According to r2SCAN, W substituting for Al at the Σ5 (310)[001] symmetric tilt grain boundary in NiAl with the CsCl structure (substitutional at the most compressed Al site, one solute per 0.78 nm²) (remark: not checked against measurements) has an E_seg relative to a substitutional site in bulk NiAl (negative if bound) of -0.24 eV.